DFT results

[hybrid DFT (HSE06)] ordered GaSe0.5S0.5, Sb-on-Se substitution (Sb_{Se}) in a sheet, sublattice concentration 1/8 (remark: doubtful): E_vac − E_CBM = 5.31 eV
[hybrid DFT (HSE06)] Mg3Rh2Zn4 (space group C2/m), (100) face, film 4.2 angstroms in thickness: density of electronic states g(E) within roughly 0.2 eV on either side of the Fermi level = 0.436 states/eV per atom
[BEEF-vdW] WP2 (space group C2/m), neutral missing P atom (v_{P}) (6-fold site), tungsten-rich, 36 atoms/cell (remark: doubtful: it includes the strain energy of another functional's geometry): ΔEf = 1.56 eV
[DFT (r2SCAN)] CaY3Zr2N6 (space group C2/m), (100) face, film 14.2 angstroms in thickness: work function = 2.52 eV
[PET-OMat-S (machine-learned potential)] MgAgCl3 (space group P21/m), neutral Ag vacancy, 40-atom cell, from the pure elements: ΔEf = 0.37 eV
[hybrid DFT (HSE06)] GdCuCd (space group P-62m), (10-10) face, film 12.8 angstroms in thickness: density of electronic states g(E) within roughly 0.2 eV on either side of the Fermi level = 0.629 states/eV per atom, near-EF spin polarization = 31.76 %, largest local spin magnetic moment μ_spin = 7.429 Bohr magnetons
[DFT (r2SCAN)] FeNi5 (space group Cmmm): density of electronic states g(E) within roughly 0.2 eV on either side of the Fermi level = 0.691 states/eV per atom, near-EF spin polarization = -58.96 %, largest local spin magnetic moment μ_spin = 3.094 Bohr magnetons
[DFT (LDA)] HgAsP (space group R3m) (remark: doubtful: it includes the strain energy of another functional's geometry): formation energy from the elements = 0.12 eV/atom
[DFT (PBEsol)] HfWZn4 (space group F-43m), neutral Zn on the W site (Zn_{W}), 24-atom host supercell, chemical potentials taken from the elemental phases: ΔEf = -0.36 eV
[optB88-vdW] ordered W0.6Mo0.4Si2 (space group I4/mmm) (remark: doubtful: it includes the strain energy of another functional's geometry): formation energy from the elements = -0.24 eV/atom
[MS0] ordered Sc0.2In0.2Ga0.2Al0.4N (space group C2221) (remark: doubtful: it includes the strain energy of another functional's geometry): alloy formation enthalpy from the I-4m2 parent compounds In2GaAl2N5 and Sc2GaAl2N5 = -13.19 meV/atom
[HSEsol] TiNb2Ru3 (space group P-3m1): density of electronic states g(E) within roughly 0.2 eV on either side of the Fermi level = 0.880 states/eV per atom
[hybrid DFT (HSE06)] ordered KNa0.5Li1.5NiO2 (space group C222) (remark: doubtful): calculated band gap Eg = 3.31 eV
[rVV10] ScSeCl (space group Pmmn), nanosheet, 2L: cleavage energy Ecl = 0.29 J/m²
[DFT (r2SCAN)] PuNiC2 (space group Amm2), (010) surface, 4.5 Å film: density of electronic states g(E) within roughly 0.2 eV on either side of the Fermi level = 0.738 states/eV per atom, near-EF spin polarization = 76.08 %, largest local spin magnetic moment μ_spin = 5.119 Bohr magnetons
[PBEsol+DMFT] Pd3B (space group P6322): maximum dynamically screened moment of a d shell in the paramagnetic state = 0.000 Bohr magnetons, largest instantaneous d-electron local moment = 0.771 Bohr magnetons, quasiparticle mass enhancement = 1.036
[BEEF-vdW] La2FeSnO6 (space group R-3), Zr-on-La substitution (Zr_{La}), sublattice concentration 1/6 (remark: not the ground state; doubtful: it includes the strain energy of another functional's geometry): substitution energy = 1.00 eV
[hybrid DFT (HSE06)] ZrPdAl5 (space group P4/mmm), Ni-on-Pd substitution (Ni_{Pd}), sublattice concentration 1/4: substitution energy = 0.48 eV
[MACE-MPA-0 (machine-learned potential)] ordered Lu2Zr1.5Ti0.5O7 (space group R-3m): formation energy from the elements = -3.56 eV/atom
[DFT (r2SCAN)] Hf3Ti2Sb3 (space group P63/mcm), Nb-on-Ti substitution (Nb_{Ti}), 12.5% Nb-doped: a = 8.228 Å, c-axis lattice parameter = 5.522 Å, average distance from the dopant site to its 8 nearest neighbors = 2.866 Å, ΔV/V (per-atom volumes) = 0.343 %
[DFT (LDA)] HfV2P (space group Cmcm), neutral B interstitial (B_{i}), 24-atom supercell: density of electronic states g(E) within roughly 0.4 eV on either side of the Fermi level = 0.577 states/eV per atom
[WC] h-BaTiO3, Cu-on-Ti substitution (Cu_{Ti}) (site 1 of 2), sublattice concentration 1/6 (remark: doubtful: the moment doesn't fit the electron count, so bands are partly filled on this k-mesh): total magnetization of the cell = 1.116 Bohr magnetons, largest local spin magnetic moment μ_spin = 0.631 Bohr magnetons
[HSE12s] ordered Ga0.5Al0.5P (space group C2/m), (100) face, film 19.3 angstroms in thickness: valence band maximum below the vacuum level = 5.11 eV
[PET-OMat-S+D3(BJ) (machine-learned potential)] K6InTe4Cl (space group P63mc), Sb-on-Te substitution (Sb_{Te}) (4-fold site), sublattice concentration 1/8: substitution energy = 2.10 eV